DFT results

Within DFT (PBEsol), YScGa$_2$ in Amm2, #38 is found to have a lowest optical phonon at the zone centre (negative if imaginary) of 102.8 cm⁻¹.
Within vdW-DF-cx, SrFe$_2$SiP in I4mm, #107 (lattice fixed to that of CaFe$_2$SiP) is found to have a density of states within about 0.2 eV of the Fermi level of 0.721 states/eV per atom.
Cu$_4$Ag$_4$Ge in I4/mmm, #139 was studied in r2SCAN meta-GGA, where its formation energy equals 0.15 eV/atom.
K$_2$BaMoWO$_8$ in R3m, #160 was studied in r2SCAN meta-GGA, where its highest zone-centre vibration of the computed cell equals 951.4 cm⁻¹.